DFT results

| crystal | symmetry | system | functional | remark | result |
|---|---|---|---|---|---|
| Ti3Mo2Pt(010) surface | Cmmm | thickness t = 13.2 Å | r2SCAN+SOC | doubtful: it includes the strain energy of another functional's geometry | surface energy 2.3 J/m² |
| Cs3CoH6(110) surface | Fm-3m | thickness t = 12.4 Å | MS-B86bl | - | calculated smallest direct gap 1.398 eV |
| In4P2AsSb | P-4m2 | substitutional Sn on the Sb site, substituted fraction x = 1/4 | r2SCAN+rVV10 | doubtful | net spin moment of the cell 0.258 μB; largest spin moment on one atom 0.058 μB |
| Bi5SbTe4S5 | Cm | - | DFT (LDA) | doubtful: it includes the strain energy of another functional's geometry | energy of mixing from Bi5SbTe9 and Bi5SbS9 in the Cm structure 22.96 meV/atom |
| A15 V3Pt | Pm-3n | Hf substituting for V, 8.33% Hf | DFT-r2SCAN | - | density of states within about 0.4 eV of the Fermi level 1.067 states/eV per atom |
| Co6Pd | P-3m1 | - | MACE-MPA-0 (machine-learned potential) | - | bulk modulus 192 GPa |
| O3-NaTiS2 | R-3m | neutral Na interstitial, 28-atom simulation cell | PBEsol+DMFT | - | largest lasting moment of a d shell in the paramagnet 0.545 μB; largest instantaneous moment of a d shell 1.601 μB |
| CsHgBrI2(100) surface | P21/m | thickness t = 7.8 Å | DFT-HSE06 | - | calculated band gap 3.6 eV |
| MoSSe | - | substitutional P on the S site in a sheet, substituted fraction x = 1/12 | DFT-PBEsol | - | net spin moment of the cell 1 μB; largest spin moment on one atom 0.246 μB |
| Sn5Ge9 | Cm | neutral Ge on the Sn site (site 5 of 5), 42-atom simulation cell | HISS | - | density of states within about 0.4 eV of the Fermi level 0.038 states/eV per atom |
| ordered Ta0.5Nb0.5P(010) surface | Pc | thickness t = 9.4 Å | MACE-MPA-0 (machine-learned potential) | - | surface energy 2.0 J/m² |
| Sr2Zn3O5 | Immm | - | DFT (LDA) | - | hole mass (harmonic mean over directions) 1.236 m_e |